We ran GGA-PBE on ordered Ba0.5Sr0.5ZrO3 (Amm2) and found that its lattice constant a is 8.406 Å, its lattice constant b is 5.946 Å, its lattice constant c is 5.957 Å, its density is 5.615 g/cm³, its mean distance to the nearest neighbour is 2.238 Å and its shortest distance from O to its first shell of neighbours is 2.075 Å.
When CuAlO2 (P3m1) is calculated with GGA-PBEsol, the lattice constant a is 3.046 Å, the lattice constant c is 5.439 Å, the density is 4.657 g/cm³ and the mean distance to the nearest neighbour is 1.825 Å. Measurements on CuAlO2 (delafossite, R-3m) find a density of 5.06 g/cm³.
We ran PBE+D3(BJ) on MoReS4 (P-6m2) (at 4 gigapascals) and found that its lattice constant a is 3.095 Å, its lattice constant c is 11.58 Å, its density is 7.093 g/cm³, its mean distance to the nearest neighbour is 2.388 Å, its shortest distance from Mo to its first shell of neighbours is 2.385 Å and its longest distance from Mo to its first shell of neighbours is 2.385 Å.
We ran GGA-PBEsol on Ta3Si3C5 (Cm) and found that its lattice constant a is 4.536 Å, its lattice constant b is 10.02 Å, its lattice constant c is 5.505 Å, its density is 9.890 g/cm³, its mean distance to the nearest neighbour is 1.930 Å and its β of the conventional cell is 112.7 °.
We ran GGA-PBEsol on TiTaO4 (Cmmm) (+1% biaxial strain in the (100) plane) and found that its lattice constant a is 6.595 Å, its lattice constant b is 6.815 Å, its lattice constant c is 3.013 Å, its density is 7.180 g/cm³, its mean distance to the nearest neighbour is 2.005 Å and its shortest distance from Ti to its first shell of neighbours is 1.991 Å.
We ran GGA-PBE on BaSrCuO3 (Imm2) ((001) plane strained biaxially by -1%) and found that its lattice constant a is 3.677 Å, its lattice constant b is 4.056 Å, its lattice constant c is 13.05 Å, its density is 5.742 g/cm³, its mean distance to the nearest neighbour is 2.189 Å and its shortest distance from O to its first shell of neighbours is 1.941 Å.
We ran GGA-PBE on MgCd2Zn3O6 (P3m1) and found that its lattice constant a is 3.388 Å, its lattice constant c is 16.68 Å, its density is 5.420 g/cm³ and its mean distance to the nearest neighbour is 2.025 Å.
We ran r²SCAN on ordered Sn0.5Ge0.5 (Pmna) ((001) plane strained biaxially by +1%) and found that its lattice constant a is 4.358 Å, its lattice constant b is 8.806 Å, its lattice constant c is 6.046 Å, its density is 5.478 g/cm³, its mean distance to the nearest neighbour is 2.578 Å and its shortest distance from Sn to its first shell of neighbours is 2.664 Å.
We ran GGA-PBE on CuBiO2 (P3m1) (at 8 GPa) and found that its lattice constant a is 3.889 Å, its lattice constant c is 4.671 Å, its density is 8.264 g/cm³, its mean distance to the nearest neighbour is 2.178 Å, its shortest distance from Cu to its first shell of neighbours is 2.195 Å and its longest distance from Cu to its first shell of neighbours is 2.268 Å.
We ran GGA-PBE on GeSi3 (P3m1) (+0.8% uniaxial strain along [0001]) and found that its lattice constant a is 3.899 Å, its lattice constant c is 6.498 Å, its density is 3.046 g/cm³, its mean distance to the nearest neighbour is 2.394 Å, its shortest distance from Si to its first shell of neighbours is 2.386 Å and its longest distance from Si to its first shell of neighbours is 2.455 Å.
When CuGaAsCl (I2_12_12_1) ((100) plane strained biaxially by -1.6%) is calculated with GGA-PBE, the lattice constant a is 5.887 Å, the lattice constant b is 5.863 Å, the lattice constant c is 10.58 Å, the density is 4.430 g/cm³, the mean distance to the nearest neighbour is 2.408 Å and the shortest distance from Ga to its first shell of neighbours is 2.408 Å.
When ordered Ge1.5Sn1.5N4 (R-3m) ((11-20) plane strained biaxially by +2%) is calculated with GGA-PBEsol, the lattice constant a is 6.200 Å, the lattice constant c is 15.26 Å, the density is 6.829 g/cm³, the mean distance to the nearest neighbour is 1.999 Å, the shortest distance from N to its first shell of neighbours is 1.907 Å and the longest distance from N to its first shell of neighbours is 2.193 Å.